r2SCAN+U predicts that monoclinic AlAu<sub>2</sub>NiO<sub>6</sub> (C2/c) has a Ni spin moment magnitude (with SOC) of 0.99 μB.
r²SCAN gives tetragonal CrPt<sub>5</sub>Sb (P4/mmm) a Cr spin moment magnitude (with SOC) of 3.24 μB and a net spin magnetisation including spin-orbit coupling of 3.33 μB per formula unit.
r2SCAN+U gives triclinic Cu<sub>3</sub>O<sub>16</sub>W<sub>4</sub>Zn (P1) a Cu spin moment magnitude (with SOC) of 0.74 μB.
r2SCAN+rVV10 gives tetragonal CuMnTe<sub>2</sub> (P-4m2) a Cu spin moment magnitude (with SOC) of 0.15 μB, a Mn spin moment magnitude (with SOC) of 4.17 μB and a net spin magnetisation including spin-orbit coupling of 4.03 μB per formula unit.
r²SCAN predicts that V2IrPd5 (Amm2) has an Ir spin moment magnitude (with SOC) of 0.16 μB.
r²SCAN gives tetragonal CrIr<sub>2</sub>Pt (P4/mmm) a Cr spin moment magnitude (with SOC) of 2.59 μB, an Ir spin moment magnitude (with SOC) of 0.27 μB and a net spin magnetisation including spin-orbit coupling of 1.97 μB per formula unit.
r²SCAN predicts that cubic CaO<sub>6</sub>Ra<sub>2</sub>Ru (Fm-3m) has a Ru spin moment magnitude (with SOC) of 1.05 μB.
r²SCAN predicts that tetragonal GeTaY (I4/mmm) has an Y spin moment magnitude (with SOC) of 0.18 μB.
r2SCAN+rVV10 predicts that Ce3BiTe2 (P-3m1) has a Ce spin moment magnitude (with SOC) of 1.10 μB and a net spin magnetisation including spin-orbit coupling of 0.98 μB per formula unit.
r²SCAN predicts that monoclinic IrTa<sub>8</sub>Ti<sub>2</sub> (C2/m) has a Ti spin moment magnitude (with SOC) of 0.24 μB.
r2SCAN+U predicts that tetragonal MnO<sub>6</sub>SnTi (P4<sub>2</sub>nm) has a Mn spin moment magnitude (with SOC) of 2.62 μB.
r2SCAN+rVV10 gives monoclinic Br<sub>6</sub>K<sub>2</sub>PuRb (P2<sub>1</sub>/c) a Pu spin moment magnitude (with SOC) of 4.63 μB and a net spin magnetisation including spin-orbit coupling of 4.86 μB per formula unit.
r2SCAN+rVV10 predicts that tetragonal EuLaTe<sub>4</sub> (P4mm) has a Eu spin moment magnitude (with SOC) of 6.68 μB and a net spin magnetisation including spin-orbit coupling of 6.57 μB per formula unit.
r²SCAN gives orthorhombic IrRhV<sub>2</sub> (Amm2) a V spin moment magnitude (with SOC) of 0.36 μB.
r²SCAN predicts that MnNpSe3 (Cmcm) has a Mn spin moment magnitude (with SOC) of 4.23 μB, a Np spin moment magnitude (with SOC) of 3.16 μB and a net spin magnetisation including spin-orbit coupling of 7.88 μB per formula unit.
r2SCAN+U predicts that cubic F<sub>6</sub>GaRb<sub>2</sub>W (Fm-3m) has a W spin moment magnitude (with SOC) of 1.48 μB.